Simulation summary

hexagonal perovskite BaLa4Ti4O15; r²SCAN; formation energy: -3.59 eV/atom
(N2H5)(H2PO4) (P2_12_12_1, #19); r²SCAN+rVV10; formation energy: -1.05 eV/atom